Calculations on cubic Be6CH4Cl12 [I-43m] (element: Be) with BSE on r2SCAN yield a depth of the Be K edge's first peak under the conduction band by the Bethe-Salpeter equation of 3.5 eV and a linear dichroism of the Be K edge of 0.000 Mb.